gas-phase reaction of the precursor Rh(hfac)(CO)2 with the co-reactant SiH2Cl2, giving Rh(SiH2Cl)(hfac)Cl(CO)2 by oxidative addition, hfac: hexafluoroacetylacetonate by ωB97X-D3(BJ) (remark: a species has a lower, rearranged form) -> Hirshfeld charge on Rh in the product 0.35 e